First-principles data

1. Rb2CuCl4 (Cmce): r2SCAN+rVV10 and HSE06 static dielectric constant 6
2. Ga<sub>2</sub>GeS (I-42d, tetragonal), positive charge carriers (holes): HSE06 + SOC Seebeck coefficient (1e+18 cm⁻³ doping, 900 K) 772 uV/K, Seebeck coefficient (1e+19 cm⁻³ doping, 900 K) 573 uV/K, Seebeck coefficient (1e+20 cm⁻³ doping, 900 K) 376 uV/K, Seebeck coefficient (1e+21 cm⁻³ doping, 900 K) 186 uV/K
3. Ga2AlAsTe3 (Cm), electrons: r2SCAN + SOC (remark: The undoped crystal's own electrons and holes change the coefficient by 10 μV/K or more up to 10¹⁸ per cm³ at 600 K and up to 10¹⁹ at 900 K, and the second set's often at heavier doping and lower temperature too. Those values hang on the gap, and on giving electrons and holes the same relaxation time. r2SCAN usually makes a gap too narrow. HSE06 gives these bands a gap of 0.75 eV) Seebeck coefficient (1e+18 cm⁻³ doping, 300 K) -435 uV/K, Seebeck coefficient (1e+19 cm⁻³ doping, 300 K) -247 uV/K, Seebeck coefficient (1e+20 cm⁻³ doping, 300 K) -104 uV/K, Seebeck coefficient (1e+21 cm⁻³ doping, 300 K) -31 uV/K
4. Na<sub>5</sub>TbMo<sub>4</sub>O<sub>16</sub> (I4<sub>1</sub>/a, tetragonal): r²SCAN band center of the strongest IR absorption 769 cm-1, IR intensity of the most intense mode 4770 km/mol, summed IR intensity ΣI_IR 15002 km/mol, maximum polar LO phonon wavenumber 950 cm-1